{"formula": "magnesite (magnesium carbonate)", "sg": "R-3c, rhombohedral", "xc": "HSE06@PBE", "theoretical energy gap [eV]": 7.19}
{"formula": "cobalt palladium lead germanide (Co5Pd3Pb2Ge2)", "sg": "Pmm2, orthorhombic", "case": "P = 4.5 GPa", "xc": "r²SCAN+rVV10", "net magnetization [μ_B/atom]": 0.55}
{"formula": "SnGe3Se3Te", "sg": "Pm, monoclinic", "xc": "DFT (PBE)", "remark": "doubtful: it includes the strain energy of another functional's geometry", "formation energy from the elements [eV atom⁻¹]": -0.22}
{"formula": "I-AuBr", "sg": "I41/amd", "case": "+3% biaxial strain in the (001) plane, other dimensions held", "xc": "MACE-MPA-0+D3(BJ) (machine-learned potential)", "energy relative to the unstrained structure [meV per atom]": 5.502, "mean in-plane stress σ∥ (positive = tensile) [GPa]": 0.962}